Computed values

Within r²SCAN, tetragonal Tc2Ti [I4/mmm, no. 139] is found to have a formation enthalpy of -0.40 eV/atom.
Within r²SCANh, triclinic Al15Mg24N32Tl [P1, no. 1] (NSP calculation) is found to have a formation enthalpy of -1.06 eV/atom.
Within r²SCAN+rVV10, monoclinic As3Ga5Te3 [Pc, no. 7] is found to have a formation enthalpy of -0.40 eV/atom.
trigonal S4Te2Zr3 [P3m1, no. 156] was studied in HSE06+D3, where its formation enthalpy equals -1.50 eV/atom.
Dy2GaSi [Amm2] was studied in r²SCAN, where its formation enthalpy equals -0.86 eV/atom.
Within r²SCAN, tetragonal GeMnNi2 [I4/mmm, no. 139] is found to have a formation enthalpy of -0.29 eV/atom.
Within r²SCAN, hexagonal GaInO3 is found to have a formation enthalpy of -1.97 eV/atom.
Within r²SCAN+rVV10, AcN [P63mc] is found to have a formation enthalpy of -1.33 eV/atom.
tetragonal Ga6RhSr [P4/mmm, no. 123] was studied in r²SCAN, where its formation enthalpy equals -0.50 eV/atom.
monoclinic Ga2S3 [C2/c, no. 15] was studied in r²SCAN, where its formation enthalpy equals -0.76 eV/atom. In experiments on Ga2S3 (Cc), the formation enthalpy is -516.3 kJ/mol, or -1.07 eV/atom (298 K).
monoclinic C5NbTi5 [C2/m, no. 12] was studied in r²SCAN, where its formation enthalpy equals -0.91 eV/atom.
cubic As12NaRh4 [Im-3, no. 204] was studied in r²SCAN+rVV10, where its formation enthalpy equals -0.51 eV/atom.